First-principles data

Task: estimate the r²SCAN result for the (01-12) facet of TiSc3Mg2S8 [R-3m, rhombohedral].
Answer: work function 4.50 eV

Q: What does r2SCAN+U give for V2SiO6 [P2_1/c, monoclinic]?
A: The volume is 10.5 Å³/atom.

Task: estimate the r2SCAN+rVV10 result for ZnCdGe2As4 [I-42m, tetragonal].
Answer: volume 23.6 Å³/atom

Q: What does r²SCAN give for Cs2Se [Fm-3m]?
A: The bulk modulus is 13 GPa.

Q: What does r2SCAN+U give for Ti12Cs23O35 [P1, triclinic] (remark: the magnetic order is undecided)?
A: The largest atomic moment is 0.36 μB, the magnetisation is 0.01 T and the lead of parallel spins over the best other order is 0.0 meV per magnetic atom.

Task: estimate the r²SCAN result for RuGa5O4 [C2/m, monoclinic].
Answer: volume 12.1 Å³/atom

Task: estimate the r2SCAN+rVV10 result for ZrHfFeS5 [P2/c, monoclinic].
Answer: density 4.66 g/cm³, energy above competing phases 10 meV/atom, cohesive energy 5.60 eV/atom and states at Fermi level 0.11 per eV per atom

Q: What does r2SCAN+rVV10 give for MnCo3Se4 [Cm, monoclinic]?
A: The volume is 21.8 Å³/atom.

Task: estimate the r²SCAN result for ZrSc2MgO6 [R3, rhombohedral].
Answer: shear modulus 86 GPa and Young's modulus 221 GPa

Q: What does the RPA on formation and cohesion (on r2SCAN's orbitals) give for Sc3Li2AsS4 [R-3m, rhombohedral]?
A: The cohesive energy by the RPA is 4.71 eV per atom.

Task: estimate the G0W0@r2SCAN result for monoclinic yttria (start: r²SCAN).
Answer: least direct gap by G0W0 from r2SCAN 6.47 eV and excess of the least direct gap over the band gap by G0W0 from r2SCAN 0.22 eV
When Y2O3 (Ia-3) is measured, the band gap is 5.6 eV (approximate value).

Q: What does r2SCAN+rVV10 give for HgZn2In4Se9 [P1]?
A: The computed band gap is 1.17 eV.

Task: estimate the r2SCAN+rVV10 result for WPtSe3 [P3, trigonal].
Answer: density 9.71 g/cm³, energy above competing phases 98 meV/atom, cohesive energy 4.95 eV/atom and states at Fermi level 0.16 per eV per atom

Q: What does the learned potential PET-MAD, at its own relaxed structure and not DFT's give for ZnBiLaO4 [P2_12_12_1, orthorhombic]?
A: The volume in a learned potential, at its own relaxed structure is 15.78 Å³ per atom, the formation energy in a learned potential, at its own relaxed structures is -2.224 eV per atom and the energy above rivals in a learned potential, at its own relaxed structures is 69 meV per atom.

Q: What does r²SCAN give for AgNbLa2 [P4/nmm, tetragonal]?
A: The formation energy is 0.01 eV/atom.

Q: What does r²SCAN give for Mn4MgGe3 [P6_3/mmc, hexagonal]?
A: The formation energy is -0.16 eV/atom.

Q: What does r2SCAN+rVV10 give for Ga2Fe2Te5 [Cmcm, orthorhombic]?
A: The volume is 27.2 Å³/atom.

Q: What does r2SCAN+rVV10 give for Al2BiSe5 [P1, triclinic]?
A: The net magnetic moment is 0.00 μB/atom.

Q: What does r²SCAN give for Pt2NiScLa2C4 [Pmm2, orthorhombic]?
A: The density is 8.50 g/cm³, the energy above competing phases is 135 meV/atom, the cohesive energy is 6.37 eV/atom and the states at Fermi level is 0.39 per eV per atom.

Q: What does r²SCAN give for In2GdO4 [R-3m, rhombohedral]?
A: The volume is 14.9 Å³/atom.

Task: estimate the r2SCAN+rVV10 result for La2Co2S5 [Pnma].
Answer: largest atomic moment 2.30 μB, magnetisation 0.00 T and lead of parallel spins over the best other order -52 meV per magnetic atom

Task: estimate the r2SCAN+rVV10 result for Cd17Br32 [R-3, rhombohedral].
Answer: computed band gap 0.43 eV

Q: What does r2SCAN+rVV10 give for GaO (gallium monoxide) [Pbca, orthorhombic]?
A: The bulk modulus is 78 GPa.

Task: estimate the r2SCAN+rVV10 result for VSe (vanadium monoselenide) [R-3m, rhombohedral].
Answer: density 5.88 g/cm³ and cohesive energy 4.84 eV/atom